DFT results

Compound & Space group & Functional & Theoretical minimum direct energy gap [eV] \\
\hline
KCaPO$_{4}$ & P2$_{1}$/c, No. 14 & DSH & 8.844 \\